DFT results

1. orthorhombic ZnBaO<sub>2</sub> [Pnma, no. 62], (100) slab, 6.0 Å film: HISS+SOC E<sub>vac</sub> − E<sub>VBM</sub> 4.52 eV
2. NbOBr<sub>2</sub>, vanadium dopant on a Nb site in a sheet, 1 in 8: DFT-LDA E<sub>vac</sub> − E<sub>VBM</sub> 5.62 eV
3. tetragonal CdAg<sub>2</sub>GeS<sub>4</sub> [I-42m, no. 121], (100) slab, 13.9 Å film: HSE06 hybrid DFT E<sub>vac</sub> − E<sub>VBM</sub> 6.77 eV
4. monoclinic NbLaO<sub>4</sub>, (110) slab, 4.9 Å film: HLE17 E<sub>vac</sub> − E<sub>VBM</sub> 8.49 eV
5. orthorhombic In<sub>2</sub>S<sub>3</sub> [Cmc2<sub>1</sub>, no. 36], two-dimensional (2D) nanosheet, 2 layers: HSEsol E<sub>vac</sub> − E<sub>VBM</sub> 7.31 eV
6. rhombohedral AlZnSbTe [R3m, no. 160], (11-20) slab, 4.3 Å film: r2SCAN meta-GGA E<sub>vac</sub> − E<sub>VBM</sub> 5.50 eV
7. rhombohedral InKSbH [R3m, no. 160], (11-20) slab, 9.1 Å film: r²SCAN+D3(BJ) E<sub>vac</sub> − E<sub>VBM</sub> 4.16 eV
8. tetragonal KRbBrI [P4/mmm, no. 123], (110) slab, 13.8 Å film: DFT-LDA E<sub>vac</sub> − E<sub>VBM</sub> 6.00 eV
9. Zn2GaPN4 [I-4], (100) surface, 6.7 Å film: HSEsol (remark: doubtful: the cell's symmetry or starting geometry may have kept it from a lower structure) E<sub>vac</sub> − E<sub>VBM</sub> 6.75 eV
10. monoclinic HgCdMgTe<sub>3</sub> [Cm, no. 8], (010) slab, 6.9 Å film: HSEsol E<sub>vac</sub> − E<sub>VBM</sub> 5.79 eV
11. rhombohedral Al<sub>4</sub>InAs<sub>4</sub>Sb [R3m, no. 160], (11-20) slab, 6.2 Å film: SG4 E<sub>vac</sub> − E<sub>VBM</sub> 5.03 eV
12. BiF2Cl [Cmcm], (001) surface, 10.8 Å film: HSEsol E<sub>vac</sub> − E<sub>VBM</sub> 8.86 eV
13. FeBi2F8 [C2/m], (010) surface, 11.0 Å film: r²SCAN+rVV10 E<sub>vac</sub> − E<sub>VBM</sub> 4.37 eV
14. tetragonal CrBaO<sub>4</sub> [I4<sub>1</sub>/amd, no. 141], (100) slab, 3.9 Å film: r2SCAN meta-GGA E<sub>vac</sub> − E<sub>VBM</sub> 7.05 eV
15. 2H-VS<sub>2</sub>, two-dimensional (2D) nanosheet, 1 layer: r²SCAN+rVV10 E<sub>vac</sub> − E<sub>VBM</sub> 6.28 eV
16. beta-AlLiH<sub>4</sub>, (001) slab, 13.0 Å film: PBEsol+D3(BJ) E<sub>vac</sub> − E<sub>VBM</sub> 6.46 eV
17. GeAs2 [Pbam], sheet, 2 layers: PBEsol+D3(BJ) E<sub>vac</sub> − E<sub>VBM</sub> 4.94 eV
18. SrPtH4 [Immm], (001) surface, 7.0 Å film: HSEsol E<sub>vac</sub> − E<sub>VBM</sub> 6.84 eV
19. Mg2CuInS4 [I-42m], (100) surface, 5.6 Å film: HSE06 hybrid DFT E<sub>vac</sub> − E<sub>VBM</sub> 5.54 eV
20. trigonal Al<sub>2</sub>Se<sub>3</sub> [P3m1, no. 156], two-dimensional (2D) nanosheet, 2 layers: HSE06+D3(BJ) (remark: doubtful) E<sub>vac</sub> − E<sub>VBM</sub> 7.16 eV
21. In5P3As2 [C2], (100) surface, 14.1 Å film: r2SCAN meta-GGA E<sub>vac</sub> − E<sub>VBM</sub> 4.63 eV
22. monoclinic Pt<sub>2</sub>Sn<sub>2</sub>SSe<sub>7</sub> [Cm, no. 8], two-dimensional (2D) nanosheet, 1 layer: HSE03 (remark: doubtful) E<sub>vac</sub> − E<sub>VBM</sub> 6.03 eV
23. monoclinic Zn<sub>3</sub>Cd<sub>2</sub>SSe<sub>4</sub> [C2, no. 5], (100) slab, 4.6 Å film: DFT (PBEsol) E<sub>vac</sub> − E<sub>VBM</sub> 6.02 eV
24. monoclinic GaBaLiP<sub>2</sub> [C2/m, no. 12], (100) slab, 5.4 Å film: DFT-LDA E<sub>vac</sub> − E<sub>VBM</sub> 3.88 eV